Computed values

1. Al1 As2 Ga2 P1 (I-4m2): DFT-r2SCAN enthalpy of formation -0.5 eV/atom
2. Hf2 O9 Pb3 Zr1 (P4/mmm): DFT-r2SCAN enthalpy of formation -2.8 eV/atom